Computed values

| Crystal | Symmetry | Theory | Result |
|---|---|---|---|
| monoclinic C₁₃H₁₄N₄OS | P2₁, no. 4 | r2SCAN+rVV10 | energy above hull 216 meV/atom; cohesive energy 4.86 eV/atom; density 1.49 g/cm³ |
| monoclinic Y₂In₂Al | C2/m, no. 12 | r2SCAN meta-GGA | electrons per atom (filled shells, Al 3p) 2.2; band centre from the Fermi level (filled shells, Al 3p) -2.86 eV |